Q: What does hybrid DFT (HSE06) give for I adatom on a freestanding 2H-MoS₂ monolayer (remark: not checked against measurements)?
A: The binding energy of the free neutral atom to the sheet (positive if bound) is 0.25 eV.

Q: What does rev-vdW-DF2 give for freestanding 2H-WS₂ (monolayer, 4% biaxial tensile strain) with one S interstitial inside the sheet (remark: the same atoms are lower as another defect; not checked against measurements)?
A: The binding energy of the free neutral atom to the sheet (positive if bound) is -1.26 eV.

Q: What does hybrid DFT (HSE06) give for a single H atom adsorbed on a suspended h-BN monolayer (remark: not checked against measurements)?
A: The binding energy of the free neutral atom to the sheet (positive if bound) is 0.00 eV.

Task: estimate the hybrid DFT (HSE06) result for Li adatom on a freestanding 2H-MoSe₂ monolayer (remark: depends on the cell's size; not checked against measurements).
Answer: binding energy of the free neutral atom to the sheet (positive if bound) 1.49 eV

Task: estimate the r2SCAN+rVV10 result for an adatom of Se on free-standing monolayer WSe2 (2H) under 4% biaxial tension (remark: not checked against measurements).
Answer: binding energy of the free neutral atom to the sheet (positive if bound) 1.32 eV

Q: What does hybrid DFT (HSE06) give for an adatom of Hf on free-standing monolayer 2H-MoTe2 (remark: the same atoms are lower as another defect; not checked against measurements)?
A: The binding energy of the free neutral atom to the sheet (positive if bound) is 1.59 eV.

Q: What does hybrid DFT (HSE06) give for an adatom of Au on the S face on free-standing monolayer WSSe (Janus 2H) (remark: not checked against measurements)?
A: The binding energy of the free neutral atom to the sheet (positive if bound) is 0.41 eV.

Task: estimate the hybrid DFT (HSE06) result for an interstitial of Cu within the atomic layer of free-standing single-layer InSe (remark: depends on the cell's size; the same atoms are lower as another defect; not checked against measurements).
Answer: binding energy of the free neutral atom to the sheet (positive if bound) 1.39 eV